DFT results

When the O7Sc2SiTi (010) surface (space group Cm, #8) (film thickness 13.0 Å) is calculated with PBEsol, the VBM depth below vacuum is 6.29 eV.
When the ferroelectric NNaO2 (010) surface (film thickness 8.1 Å) is calculated with BLYP, the VBM depth below vacuum is 5.85 eV.
We ran LDA on the AsBrZn2 (11-20) surface (space group R3m, #160) (film thickness 4.1 Å) and found that its VBM depth below vacuum is 5.94 eV.
We ran HSE06@PBE on the AlGa3N4 (010) surface (space group Cm, #8) (film thickness 8.0 Å) and found that its VBM depth below vacuum is 6.62 eV.
When the Ge (001) surface (space group P4_32_12, #96) (5.3 Å thick hydrogen-passivated film) is calculated with HSE06@PBE, the VBM depth below vacuum is 5.60 eV.
We ran HSE06 on the As3Hg2I (001) surface (space group C2/c, #15) (film thickness 4.2 Å) and found that its VBM depth below vacuum is 5.51 eV.
When a 2D sheet of GaInSe2 is calculated with HSE06@PBE, the VBM depth below vacuum is 6.24 eV.
We ran RPBE on the Mg2SSe (11-20) surface (space group R-3m, #166) (film thickness 3.8 Å) and found that its VBM depth below vacuum is 5.36 eV.
We ran HSE06@PBE on the CdF4Sr (11-20) surface (space group R-3m, #166) (film thickness 5.9 Å) and found that its VBM depth below vacuum is 8.18 eV.
We ran LDA on the S_Cl defect in a sheet of CdCl2 (1/24 substitution) and found that its VBM depth below vacuum is 7.46 eV.
We ran PBEsol on the C3Ga4 (11-20) surface (space group R-3m, #166) (film thickness 6.7 Å) and found that its VBM depth below vacuum is 4.22 eV.
When the S2SeZn3 (100) surface (space group Imm2, #44) (film thickness 9.6 Å) is calculated with PBEsol, the VBM depth below vacuum is 5.88 eV.